Computed values

Q: What does DFT (r2SCAN) give for Si-site Pb at a perfect (undissociated) screw dislocation in Si in Fd-3m, no. 227 (Burgers vector 1/2⟨110⟩, line along ⟨110⟩, core structure: glide set, reconstructed with a double period, one defect per 15.4 Å of line)?
A: The nearest-neighbour distance of Pb in the bulk, charge state 0 is 2.58 Å, the Löwdin partial charge of Pb in the bulk for the 0 charge state is 0.08 e and the bulk defect relaxation volume (q = 0) is 14.3 Å³.